We ran r²SCAN+rVV10 on a free-standing (001) film of 3 cation layers cut from tetragonal (P42/nmc) ZrO2 (indexed on a 3.6 × 3.6 × 5.2 Å cell, bare) (remark: not checked against measurements) and found that its average metal–oxygen bond distance for surface O bonded to 2 cations is 2.02 Å, its average q<sub>Bader</sub> of surface O bound to 2 cations is -1.27 e, its average metal–oxygen bond distance for surface O bonded to 4 cations is 2.26 Å and its average q<sub>Bader</sub> of surface O bound to 4 cations is -1.34 e.
When a free-standing (010) slab of antipolar orthorhombic (Pbca) Hf<sub>0.5</sub>Zr<sub>0.5</sub>O<sub>2</sub> with 8 cation layers (10.0 x 5.2 x 5.1 Å reference cell for hkl, interleaved Hf and Zr planes, uncovered surfaces) is calculated with r²SCAN+rVV10 (remark: not checked against measurements), the average bond length of 2-fold coordinated O at the surface with the higher vacuum level is 1.96 Å, the ⟨q<sub>Bader</sub>⟩ of O bound to 2 cations at the higher-E<sub>vac</sub> surface is -1.21 e, the average bond length of 3-fold coordinated O at the surface with the higher vacuum level is 2.09 Å, the ⟨q<sub>Bader</sub>⟩ of O bound to 3 cations at the higher-E<sub>vac</sub> surface is -1.32 e, the average bond length of 4-fold coordinated O at the surface with the higher vacuum level is 2.26 Å and the ⟨q<sub>Bader</sub>⟩ of O bound to 4 cations at the higher-E<sub>vac</sub> surface is -1.38 e.
We ran r²SCAN+rVV10 on a T-phase (P42/nmc) HfO<sub>2</sub> (110) film with 6 layers of metal ions and vacuum on both sides (H<sub>2</sub>O adsorbed on both surfaces at 1 per 26 Å² each, indexed to lattice parameters 3.6, 3.6 and 5.2 Å) (remark: not checked against measurements; it may have no barrier to the lower form; sensitive to the arrangement of H; only metastable) and found that its average M–O_2c bond length at the lower-vacuum-level surface is 2.01 Å, its mean net Bader charge of O with 2 nearest-neighbor cations at the face with the lower E<sub>vac</sub> is -1.26 e, its average M–O_3c bond length at the lower-vacuum-level surface is 2.12 Å, its mean net Bader charge of O with 3 nearest-neighbor cations at the face with the lower E<sub>vac</sub> is -1.34 e, its average bond length of 2-fold cation-coordinated OH at the termination with the lower vacuum level is 2.17 Å and its average Bader charge of OH bonded to 2 cations on the surface with the lower vacuum level is -0.68 e.
We ran r²SCAN+rVV10 on a free-standing (101) film of 5 cation layers cut from anatase (I41/amd) TiO2 (bare) (remark: not checked against measurements) and found that its average metal–oxygen bond distance for surface O bonded to 2 cations is 1.83 Å, its average q<sub>Bader</sub> of surface O bound to 2 cations is -1.03 e, its average metal–oxygen bond distance for surface O bonded to 3 cations is 1.97 Å and its average q<sub>Bader</sub> of surface O bound to 3 cations is -1.21 e.